DFT results

Rh<sub>2</sub>LaP<sub>2</sub> in P4/nmm, No. 129, (100) face, film 8.3 angstroms in thickness by HISS -> density of states within about 0.2 eV of the Fermi energy 0.218 states/eV per atom
HfTi2Se, (110) film, about 10 Å thick (on the ordered crystal's own axes) by r2SCAN -> density of states within about 0.2 eV of the Fermi energy 0.653 states/eV per atom